tetragonal CoNi<sub>3</sub>O<sub>4</sub>Te<sub>4</sub> in I4mm, tetragonal | r2SCAN | electronic DOS in a window of about ±0.4 eV centered on the Fermi energy 0.503 states/eV per atom | degree of spin polarisation around E<sub>F</sub> 17.27 % | maximum local spin moment 1.256 Bohr magnetons
monoclinic I<sub>4</sub>OTlW in C2/m, monoclinic | rVV10 | electronic DOS in a window of about ±0.4 eV centered on the Fermi energy 0.535 states/eV per atom | G<sub>VRH</sub> 17.55 GPa | isotropic Young's modulus in the Voigt–Reuss–Hill (VRH) scheme 44.15 GPa | max. Γ phonon freq. (computed cell) 409.1 cm^-1 | VRH Poisson's ratio 0.258
rhombohedral Al<sub>2</sub>B<sub>4</sub>Hf<sub>3</sub> in R32, rhombohedral | HSE06 | electronic DOS in a window of about ±0.4 eV centered on the Fermi energy 0.113 states/eV per atom
orthorhombic CaCdCu<sub>4</sub>O<sub>6</sub> in Pmm2, orthorhombic, (100)-plane biaxial strain: +1.5% | r2SCAN+SOC | electronic DOS in a window of about ±0.4 eV centered on the Fermi energy 0.287 states/eV per atom | strain energy per atom 1.838 meV atom⁻¹ | average in-plane stress (σ<sub>xx</sub> + σ<sub>yy</sub>)/2 (tensile > 0) 1.638 GPa
monoclinic AgCdIn<sub>2</sub>Sr<sub>2</sub> in Cm, monoclinic | N12 | electronic DOS in a window of about ±0.4 eV centered on the Fermi energy 0.492 states/eV per atom | energy of mixing ΔE<sub>mix</sub> (reference states: SrAgIn and SrCdIn, both in space group Imm2) -3.212 meV atom⁻¹
monoclinic AlGa<sub>2</sub>La<sub>3</sub>Mg<sub>3</sub>Si<sub>3</sub> in C2, monoclinic | r2SCAN | electronic DOS in a window of about ±0.4 eV centered on the Fermi energy 0.360 states/eV per atom
trigonal In<sub>2</sub>Ni<sub>9</sub>Sb in P-3m1, trigonal | PBEsol+SOC | electronic DOS in a window of about ±0.4 eV centered on the Fermi energy 1.065 states/eV per atom | maximum local spin moment 0.080 Bohr magnetons | largest absolute orbital contribution to an atom's magnetic moment 0.008 Bohr magnetons
tetragonal PdZn<sub>2</sub>Zr<sub>3</sub> in P4/mmm, tetragonal | PBEsol | electronic DOS in a window of about ±0.4 eV centered on the Fermi energy 0.756 states/eV per atom
tetragonal Mo<sub>2</sub>RhRu<sub>3</sub>Si<sub>2</sub> in I4mm, tetragonal | PBEsol | electronic DOS in a window of about ±0.4 eV centered on the Fermi energy 0.504 states/eV per atom | G<sub>VRH</sub> 152.6 GPa | isotropic Young's modulus in the Voigt–Reuss–Hill (VRH) scheme 390.0 GPa | max. Γ phonon freq. (computed cell) 379.0 cm^-1 | VRH Poisson's ratio 0.278 | longitudinal acoustic velocity (polycrystalline average) 6.969 km/s
tetragonal GeNb<sub>4</sub>Si<sub>3</sub>Te<sub>4</sub> in I-42m, tetragonal | HSE06+D3(BJ) | electronic DOS in a window of about ±0.4 eV centered on the Fermi energy 0.361 states/eV per atom
rhombohedral MoP<sub>3</sub>V<sub>2</sub> in R32, rhombohedral | PBEsol | electronic DOS in a window of about ±0.4 eV centered on the Fermi energy 0.488 states/eV per atom | G<sub>VRH</sub> 132.3 GPa | isotropic Young's modulus in the Voigt–Reuss–Hill (VRH) scheme 326.6 GPa | max. Γ phonon freq. (computed cell) 418.9 cm^-1 | energy of mixing ΔE<sub>mix</sub> (reference states: MoP and VP, both in space group P-6m2) -11.31 meV atom⁻¹ | VRH Poisson's ratio 0.234
CuIn2 in Fm-3m | WC | electronic DOS in a window of about ±0.4 eV centered on the Fermi energy 0.332 states/eV per atom
tetragonal Hg<sub>2</sub>V in I4/mmm, tetragonal | HSE06 (remark: doubtful: the cell isn't fully relaxed) | electronic DOS in a window of about ±0.4 eV centered on the Fermi energy 0.391 states/eV per atom | maximum local spin moment 2.871 Bohr magnetons
NbGeSe in P4/nmm | optPBE-vdW (remark: doubtful: the cells may differ in a second way, such as a distortion that only some of them made, so their differences needn't come from the stated change) | electronic DOS in a window of about ±0.4 eV centered on the Fermi energy 0.536 states/eV per atom
trigonal Hf<sub>2</sub>Li<sub>3</sub>Se<sub>6</sub>Zr in P-31m, trigonal | HSE06 | electronic DOS in a window of about ±0.4 eV centered on the Fermi energy 0.322 states/eV per atom | G<sub>VRH</sub> 39.11 GPa | isotropic Young's modulus in the Voigt–Reuss–Hill (VRH) scheme 95.61 GPa | max. Γ phonon freq. (computed cell) 316.2 cm^-1 | energy of mixing ΔE<sub>mix</sub> (reference states: LiZrSe<sub>2</sub> and LiHfSe<sub>2</sub>, both in space group P-3m1) -2.047 meV atom⁻¹ | VRH Poisson's ratio 0.222
tetragonal RhRu<sub>3</sub>Sn<sub>8</sub> in P422, tetragonal, (100)-plane biaxial strain: -1% | r2SCAN | electronic DOS in a window of about ±0.4 eV centered on the Fermi energy 0.528 states/eV per atom | strain energy per atom 3.164 meV atom⁻¹ | average in-plane stress (σ<sub>xx</sub> + σ<sub>yy</sub>)/2 (tensile > 0) -2.585 GPa